First-principles data

* Sr₃Pu₂HfAs₆ (space group C2/m, monoclinic): r²SCAN+rVV10 magnitude of ms(Pu) with SOC 4.15 μB
* Li4FeHfO6 (space group C2): r²SCAN+U magnitude of ms(Fe) with SOC 3.34 μB
* Na₃CeAc₂Se₆ (space group C2/m, monoclinic): r²SCAN+rVV10 magnitude of ms(Ce) with SOC 1.01 μB
* FrPu₂Cl₆ (space group C2/m, monoclinic): r²SCAN+U magnitude of ms(Pu) with SOC 4.96 μB, total spin moment M_spin with spin–orbit coupling (SOC) 10.72 μB per formula unit
* KAg2NpBr8 (space group P-1): r²SCAN+U magnitude of ms(Np) with SOC 2.84 μB
* Ti2Co3Ir3 (space group Pmmm): r2SCAN magnitude of ms(Co) with SOC 1.56 μB
* Ba4Sn3VO12 (space group I4/mmm): r²SCAN+U magnitude of ms(V) with SOC 0.82 μB, total spin moment M_spin with spin–orbit coupling (SOC) 1.00 μB per formula unit
* HgPdF₄ (space group P2₁/c, monoclinic): r2SCAN magnitude of ms(Pd) with SOC 1.36 μB
* NiHf₂S₄ (space group C2/m, monoclinic): r2SCAN magnitude of ms(Ni) with SOC 0.63 μB
* Ti3AuAl2 (space group Cmmm): r2SCAN magnitude of ms(Ti) with SOC 0.84 μB
* LaY2Sb2 (space group P4/mbm): r²SCAN+rVV10 magnitude of ms(Y) with SOC 0.19 μB
* USeF (space group P6̄m2, hexagonal): r2SCAN magnitude of ms(U) with SOC 2.29 μB, total spin moment M_spin with spin–orbit coupling (SOC) 2.88 μB per formula unit
* NiRh₆Pt (space group P4/mmm, tetragonal): r2SCAN magnitude of ms(Ni) with SOC 1.04 μB, magnitude of ms(Pt) with SOC 0.21 μB, total spin moment M_spin with spin–orbit coupling (SOC) 3.44 μB per formula unit
* PbMn₃I₈ (space group R3̄m, rhombohedral): r²SCAN+U+rVV10 magnitude of ms(Mn) with SOC 4.65 μB
* Rb₂LaPuO₆ (space group Fm3̄m, cubic): r²SCAN+U magnitude of ms(Pu) with SOC 1.16 μB
* KRhUS₃ (space group Cmcm, orthorhombic): r2SCAN magnitude of ms(Rh) with SOC 0.17 μB, magnitude of ms(U) with SOC 1.15 μB, total spin moment M_spin with spin–orbit coupling (SOC) 0.94 μB per formula unit